Calculated properties

formula	symmetry	method	calculated bandgap energy [eV]
LiMnVF6	P42nm	HSE06	3.59
BiIn4Te2	I4_1/amd	HSE06	0.00